When W thermal ALD on W(110) with WOF4 as the precursor and SiH(CH3)3 as the co-reactant (doses: 10 Pa for 2 s then 100 Pa for 10 s, with 5 s purges) is calculated with a mean-field microkinetic model on RPBE//rev-vdW-DF2 (worse than guessing on published processes) (remark: this model missed its lab check; saturation is unsure, as dense layers rebuild the surface; no growth of W, with solid C favoured; that may be false, as this functional puts deposition too far uphill), the net W gain per ALD cycle at a substrate temperature of 100 °C is 0.00 atoms/nm², the net W gain per ALD cycle at a substrate temperature of 200 °C is 0.00 atoms/nm², the net W gain per ALD cycle at a substrate temperature of 300 °C is 0.00 atoms/nm² and the net W gain per ALD cycle at a substrate temperature of 400 °C is 0.00 atoms/nm².